First-principles data

crystal, space group, system, method, density of states within about 0.2 eV of the Fermi level [states/eV per atom], mean Fermi velocity [10⁵ m/s]
orthorhombic InSn, "Cmme, No. 67", external pressure of 1.5 GPa, rev-vdW-DF2, 0.477, 10.49